DFT results

- cubic CdIrNiPb (space group F-43m): hybrid DFT (HSE06) (remark: doubtful: the cell is unstable against strain in DFT) single-crystal elastic constant C11 116.4 GPa, single-crystal elastic constant C12 153.8 GPa, single-crystal elastic constant C44 46.21 GPa
- cubic AlIn3N4 (space group P-43m): N12 (remark: doubtful: the k-mesh, or the interpolation on it, may be too coarse) ε_∞ (isotropic average) 8.273
- LiZn2GaAl (space group F222): DFT (r2SCAN) cell length c 11.94 Å, theoretical density 4.479 g/cm³, mean nearest-neighbor separation 2.590 Å, Li–neighbour distance averaged over the 16 closest atoms 3.246 Å
- Nb2WC2 (space group R3m): rVV10 density of states within about 0.2 eV of the Fermi energy 0.516 states/eV per atom